First-principles data

With DFT-PBEsol, we obtain for Y4AsBiSb2 [Cmmm] a density of electronic states g(E) within roughly 0.4 eV on either side of the Fermi level of 0.188 states/eV per atom, a G_VRH of 39.17 GPa, a Young's modulus (Voigt–Reuss–Hill average) of 98.54 GPa, a highest Gamma-point phonon wavenumber of the calculated cell of 187.6 cm⁻¹, a ΔE_mix vs. Cmmm Y4AsSb3 and Cmmm Y4AsBi3 of -7.453 meV per atom and a νH of 0.258.
With SCAN, we obtain for Nb6As5P [P-62m, No. 189] (on the lattice of Mo6As5P) a density of electronic states g(E) within roughly 0.4 eV on either side of the Fermi level of 0.261 states/eV per atom.
Calculations on intermetallic CoNi2 [Fmmm, No. 69] with rMS-RPBEl yield a density of electronic states g(E) within roughly 0.4 eV on either side of the Fermi level of 0.910 states/eV per atom, a spin polarisation of the electronic states near the Fermi level of -65.45 % and a highest spin moment of any atom of 1.860 μ_B.
Calculations on intermetallic AgAu4Sn [F-43m, No. 216] with r²SCAN+rVV10 yield a density of electronic states g(E) within roughly 0.4 eV on either side of the Fermi level of 0.442 states/eV per atom.
With MS-PBEl, we obtain for intermetallic Hf4NbWAl6 [C2/m, No. 12] a density of electronic states g(E) within roughly 0.4 eV on either side of the Fermi level of 0.593 states/eV per atom.
With DFT-HSE06, we obtain for intermetallic RhIn2 [I4/mcm, No. 140] a density of electronic states g(E) within roughly 0.4 eV on either side of the Fermi level of 0.409 states/eV per atom.
Calculations on MnBi2O6 (manganese bismuth oxide) [P-31m, No. 162] with r²SCAN+SOC (remark: not the ground state) yield a density of electronic states g(E) within roughly 0.4 eV on either side of the Fermi level of 0.320 states/eV per atom, a highest spin moment of any atom of 2.936 μ_B and a maximum absolute local orbital moment of 0.019 μ_B.
With PBEsol+SOC, we obtain for Lu3Ni2O6 (lutetium nickel oxide) [I4/mmm, No. 139] (on the lattice of La3Ni2O6) a density of electronic states g(E) within roughly 0.4 eV on either side of the Fermi level of 0.396 states/eV per atom and a maximum absolute local orbital moment of 0.025 μ_B.
With r²SCAN+SOC, we obtain for intermetallic Hf2TiZr6Ag3 [Cmmm, No. 65] (+3% biaxial strain in the (001) plane, other dimensions held) a density of electronic states g(E) within roughly 0.4 eV on either side of the Fermi level of 0.902 states/eV per atom.
Calculations on InGaY4Sb6 [Cm] with MS-B86bl yield a density of electronic states g(E) within roughly 0.4 eV on either side of the Fermi level of 0.194 states/eV per atom.
With rev-vdW-DF2, we obtain for In7N3As3Sb [Imm2] (-2.4% uniaxial strain along [001]) a density of electronic states g(E) within roughly 0.4 eV on either side of the Fermi level of 0.151 states/eV per atom.
With DFT-PBEsol, we obtain for YTiGe (yttrium titanium germanide) [P4/nmm, No. 129] a density of electronic states g(E) within roughly 0.4 eV on either side of the Fermi level of 1.060 states/eV per atom.
Calculations on Ba2MgAgAu4Zn4 [C2/m] with DFT-r2SCAN yield a density of electronic states g(E) within roughly 0.4 eV on either side of the Fermi level of 0.414 states/eV per atom.
With DFT-r2SCAN, we obtain for intermetallic Hg2PdCu3 [P-3m1, No. 164] a density of electronic states g(E) within roughly 0.4 eV on either side of the Fermi level of 0.301 states/eV per atom, a highest Gamma-point phonon wavenumber of the calculated cell of 173.1 cm⁻¹ and a ΔE_mix vs. Pm-3m PdCu and Pm-3m HgCu of -41.70 meV per atom.
Calculations on L10 MnPd (-2.25% uniaxial strain along [110]) with DFT-PBEsol yield a density of electronic states g(E) within roughly 0.4 eV on either side of the Fermi level of 0.567 states/eV per atom, a highest Gamma-point phonon wavenumber of the calculated cell of 229.2 cm⁻¹, a highest spin moment of any atom of 3.825 μ_B, an energy relative to the unstrained structure of 3.934 meV per atom and a σ_uniaxial (tensile > 0) of -3.634 GPa. Experiment gives unstrained MnPd (CuAuI type, P4/mmm) an ordered moment of 4.4 μB (for Mn, 298 K, neutron diffraction).
Calculations on intermetallic Ga2AlBi3 [Pmm2, No. 25] with DFT-r2SCAN yield a density of electronic states g(E) within roughly 0.4 eV on either side of the Fermi level of 0.070 states/eV per atom.